Pd7 Se2 in P21/c, no. 14 was studied in r²SCAN, where its shear modulus G equals 33 GPa and its modulus of elasticity in tension equals 92 GPa.

Within r²SCAN+rVV10, the (22-1) surface of Ga1 P1 S2 Se2 in C2, no. 5 is found to have a surface energy per unit area of 0.6 J/m².

Within r²SCAN, calcium orthostannate (Ca2SnO4) in Pbam, no. 55 is found to have a calculated Kane energy parameter of the lowest vertical band-to-band transition of 0.00 eV.

Within r²SCAN, Zn2Si2AsP3 in C2 is found to have a density ρ of 3.77 g/cc, a signed distance to the hull of all other phases (positive above) of 4 meV/atom and an atomisation energy per atom of 3.53 eV atom⁻¹.